Formula & Case & Method & Remark & C_Q (e²qQ/h) of ⁷¹Ga [MHz] \\
\hline
a-InGaZnO4 (low density, 4.75 g/cc) & Ga atom (bonded to 4 O at 1.81 to 1.90 Å) (the lower in coupling of 2 such), defect-free, melt-quenched sample 6 & r²SCAN with semicore states & such values missed their lab check; a learned potential made the glass & -13.7 \\